When a H interstitial in cubic Mo (space group Im-3m, no. 229) (lowest-energy state along the hop path) is calculated with r2SCAN meta-GGA (remark: the same calculation in PBEsol missed its lab check), the lowest principal value of the elastic dipole (positive if it expands the crystal) is 4.8 eV, the middle principal value of the elastic dipole (positive if it expands the crystal) is 5.3 eV and the highest principal value of the elastic dipole (positive if it expands the crystal) is 5.3 eV.

We ran r2SCAN meta-GGA on a Pt interstitial in α-GaN (energetically preferred configuration in each charge state) (remark: not checked against measurements) and found that its lowest principal value of the elastic dipole (positive if it expands the crystal) (charge +2, Fermi level at the valence band top) is 25.9 eV, its middle principal value of the elastic dipole (positive if it expands the crystal) (charge +2, Fermi level at the valence band top) is 28.8 eV and its highest principal value of the elastic dipole (positive if it expands the crystal) (charge +2, Fermi level at the valence band top) is 32.3 eV.

When vanadium at the Ti position in anatase TiO<sub>2</sub> (energetically preferred configuration in each charge state) is calculated with r2SCAN meta-GGA (remark: the supercell may bias an open shell's anisotropy; not checked against measurements), the lowest principal value of the elastic dipole (positive if it expands the crystal) (charge 0) is -3.2 eV, the middle principal value of the elastic dipole (positive if it expands the crystal) (charge 0) is -1.1 eV and the highest principal value of the elastic dipole (positive if it expands the crystal) (charge 0) is 0.4 eV.

When W at the Hf position in monoclinic ordered Hf<sub>0.5</sub>Zr<sub>0.5</sub>O<sub>2</sub> (space group Pc, no. 7) (ordered alloy, ground-state structure in each charge state) is calculated with DD-r2SCAN (remark: not checked against measurements), the lowest principal value of the elastic dipole (positive if it expands the crystal) (charge +2, Fermi level at the valence band top) is -11.4 eV, the middle principal value of the elastic dipole (positive if it expands the crystal) (charge +2, Fermi level at the valence band top) is -8.0 eV and the highest principal value of the elastic dipole (positive if it expands the crystal) (charge +2, Fermi level at the valence band top) is 0.0 eV.